When CdHgZn2Se4 in P3m1 (at 6 GPa) is calculated with Stillinger-Weber (force field), the mean atomic volume is 23.1 Å³ per atom. When trigonal TiMoSi3C5 in P3m1 is calculated with GGA-PBEsol, the formation enthalpy is 0.05 eV per atom. We ran PET-OMAD-S (machine-learned potential) on monoclinic Rb2YScSe4 in P2/m and found that its formation enthalpy is -1.68 eV per atom. When tetragonal Cs2SrMgBi2 in P-4m2 is calculated with r²SCAN, the mean atomic volume is 44.5 Å³ per atom. We ran r²SCAN+D3(BJ) on Fr2TiCl6 in Fm-3m and found that its formation enthalpy is -2.18 eV per atom. When orthorhombic Mo2IrNi in Cmmm is calculated with DFT-LDA (remark: doubtful: it includes the strain energy of another functional's geometry), the formation enthalpy is -0.13 eV per atom. We ran GGA-PBEsol on orthorhombic Pb2CdSSe2 in Imm2 (remark: without LO-TO splitting) and found that its highest Γ-point phonon frequency is 190 cm-1. When tetragonal SnAu2InSb2 in P-4m2 is calculated with HSE (remark: doubtful: it includes the strain energy of another functional's geometry), the formation enthalpy is -0.03 eV per atom.